| formula | space group | method | mass density [g/cm³] | E_compound − E_competing phases [meV/atom] | cohesive energy per atom [eV atom⁻¹] | DOS(E_F) [per eV per atom] |
|---|---|---|---|---|---|---|
| Rh2 Te1 | Fm3̄m, cubic | DFT-r2SCAN | 10.22 | 43 | 4.59 | 0.79 |